Calculated properties

Task: estimate the r2SCAN meta-GGA result for Sb at the Se position (3-fold site) in a sheet of zirconium triselenide (doped with 4.17% antimony) (remark: doubtful: the cells may differ in a second way, such as a distortion that only some of them made, so their differences needn't come from the stated change).
Answer: density of states within about 0.4 eV of the Fermi level 0.133 states/eV per atom

Q: What does TM give for a neutral Pd vacancy (site 2 of 4) in YPd9In2 (space group P4/mmm) (24-atom cell)?
A: The density of states within about 0.4 eV of the Fermi level is 0.644 states/eV per atom.

Q: What does r2SCAN meta-GGA give for a neutral Ga vacancy in LaPdGaN (space group #129) (32-site supercell)?
A: The density of states within about 0.4 eV of the Fermi level is 0.302 states/eV per atom.

Task: estimate the DFT (PBEsol) result for Sb at the Ge position in Si₄C₃Ge (space group #38) (1-in-4 replacement).
Answer: density of states within about 0.4 eV of the Fermi level 0.108 states/eV per atom

Q: What does DFT-LDA give for Zr₂V₃Ir (space group #166) (remark: doubtful: the average over energy may be far from the value at the Fermi level itself, and can even change the other way)?
A: The density of states within about 0.4 eV of the Fermi level is 0.902 states/eV per atom.

Q: What does HSE06 hybrid DFT give for RuPt₅Ag₄Cu₄ (space group #1)?
A: The density of states within about 0.4 eV of the Fermi level is 0.427 states/eV per atom and the energy of mixing from Pt3Ag2Cu2 and Ru3Ag2Cu2 in the C2/m structure is 9.132 meV/atom.

Q: What does DFT (PBEsol) give for LaInAl (space group #157)?
A: The density of states within about 0.4 eV of the Fermi level is 0.636 states/eV per atom.

Task: estimate the HISS result for Bi at the Ge position in Hf₂GeSb (space group #194) (1-in-8 replacement).
Answer: density of states within about 0.4 eV of the Fermi level 0.362 states/eV per atom